Computed values

Al5Pd2Sr (103) (space group No. 71), Pd termination above 2 Al | r²SCAN | WF: 3.90 eV
C20H26CoF8N4O10 (001) (space group No. 2), a half-occupied layer of H termination above 2 H (out of FH2), CH (out of CFH) and H, from the bulk band edges | HSE06 | electron affinity (EA): 1.28 eV